DFT results

| crystal | system | theory | remark | adsorption energy E_ads before reaction (negative = exothermic) [eV] | reaction energy ΔEr (product relative to isolated reactants) [eV] |
|---|---|---|---|---|---|
| Ge(110) with a monolayer of H (one on each outermost Ge atom) | etch step (*Ge)(*GeH)2Ge(OH) + HF(g) → (*Ge)(*GeH)GeF(OH) + *GeH2 (HF breaking the Ge-Ge chain bond), A_cell = 1.36 nm² | RPBE//r²SCAN+rVV10 | not checked against measurements | -0.31 | 1.01 |